First-principles data

At the r²SCAN+rVV10 level, interstitial hydrogen close to the interface of a-HfO<sub>2</sub> on 1L WS<sub>2</sub> (5.6 Å inside a-HfO<sub>2</sub> from interface 2, coordinated by 1 O (q = +1) or 3 Hf (q = -1)) (remark: one site in one model; the H stays a proton, with its electrons on the stack's own atoms; its depth differs with its charge; the same calculation in HSE06 missed its lab check) shows a U_eff (q = 0) of -3.99 eV. According to r²SCAN, interstitial O near the interfaces of HfO<sub>2</sub> on an interfacial SiO<sub>2</sub> layer on Si(110) (in amorphous SiO<sub>2</sub>, 1.1 Å from interface 1 (SiO<sub>2</sub> on the top Si(110) surface), bonded to 2 Si for q = 0 and 2 Si for q = -2) (remark: one site in one model; its rebonding leaves an atom further out short of a bond; the defect moves or rebonds away from this site; the same calculation in HSE06 missed its lab check) has a U_eff (q = -1) of -4.08 eV.